Simulation summary

Q: What does HSE06 hybrid DFT give for RbFeSe2 (space group I-4m2) (remark: not the ground state; doubtful: it relaxed to a cell whose proportions differ from the given one's by over 8%)?
A: The formation energy per atom is -0.78 eV/atom.